First-principles data

compound	symmetry	system	functional	remark	result
LaPd2GaGe	P4/nmm	neutral C interstitial, 30-atom cell	HISS	-	density of electronic states g(E) within roughly 0.4 eV on either side of the Fermi level 0.458 states/eV per atom
Hf2GaC	P6_3/mmc	In on the Ga site (InGa), on 1 of 8 sublattice sites	DFT (r2SCAN)	-	density of electronic states g(E) within roughly 0.4 eV on either side of the Fermi level 0.280 states/eV per atom
YSc2GaN	P4/mmm	-	HISS	-	density of electronic states g(E) within roughly 0.4 eV on either side of the Fermi level 0.389 states/eV per atom
SrAl12	C2/m	Ga on the Al site (GaAl) (site 3 of 3), on 1 of 24 sublattice sites	DFT (r2SCAN)	-	density of electronic states g(E) within roughly 0.4 eV on either side of the Fermi level 0.388 states/eV per atom
Ca4Ag3Ge	R-3m	neutral antisite Ge on the Ca sublattice (GeCa) (8-fold site), supercell size: 32 atoms	DFT (PBEsol)	-	density of electronic states g(E) within roughly 0.4 eV on either side of the Fermi level 0.425 states/eV per atom
YMnSi	Pnma	-	DFT (r2SCAN)	-	density of electronic states g(E) within roughly 0.4 eV on either side of the Fermi level 0.631 states/eV per atom; largest local magnetic moment (spin contribution) 3.776 Bohr magnetons
BaSrCa2Cu	P2/m	K on the Ba site (KBa), on 1 of 6 sublattice sites	DFT (r2SCAN)	-	density of electronic states g(E) within roughly 0.4 eV on either side of the Fermi level 0.941 states/eV per atom
NbIrCu4	F-43m	neutral Ir monovacancy (VIr), supercell size: 24 atoms	SCAN+rVV10	-	density of electronic states g(E) within roughly 0.4 eV on either side of the Fermi level 0.447 states/eV per atom
Zr6CN2	P-31m	neutral C self-interstitial (C_i), supercell size: 27 atoms	DFT (r2SCAN)	-	density of electronic states g(E) within roughly 0.4 eV on either side of the Fermi level 0.585 states/eV per atom
Ti3Nb2Ru6Al	Pmm2	-	vdW-DF2	doubtful: the average over energy may be far from the value at the Fermi level itself, and can even change the other way	density of electronic states g(E) within roughly 0.4 eV on either side of the Fermi level 0.570 states/eV per atom
TiPt4Se10	P-3m1	-	BEEF-vdW	-	density of electronic states g(E) within roughly 0.4 eV on either side of the Fermi level 0.287 states/eV per atom
MgRuFeP2	I-4m2	-	DFT (r2SCAN)	-	density of electronic states g(E) within roughly 0.4 eV on either side of the Fermi level 0.504 states/eV per atom
Zr4AlAs	P4/mcc	-	hybrid DFT (HSE06)	-	density of electronic states g(E) within roughly 0.4 eV on either side of the Fermi level 0.474 states/eV per atom
MgZr3Ti2	P4/mmm	-	r2SCAN+rVV10	-	density of electronic states g(E) within roughly 0.4 eV on either side of the Fermi level 1.024 states/eV per atom
Ti11PbAu4	I4_1/amd	distant dopant pair	DFT (PBEsol)	-	density of electronic states g(E) within roughly 0.4 eV on either side of the Fermi level 1.094 states/eV per atom
Ca4Cu	Pm-3m	neutral O interstitial defect (O_i), supercell size: 40 atoms	hybrid DFT (HSE06)	doubtful	density of electronic states g(E) within roughly 0.4 eV on either side of the Fermi level 0.721 states/eV per atom